DD-r²SCAN + one-dimensional multiphonon theory with HSE06 coupling gives a native Hf interstitial in baddeleyite-type hafnium dioxide (total magnetic moment 1 μB for q = +3 and 0 μB for q = +2) (remark: other routes probably dominate; such values missed their lab check badly, and real capture can be far faster) a σ_n(T = 300 K) for direct multiphonon capture of an electron at a defect of charge +3 of 1.5e-18 cm².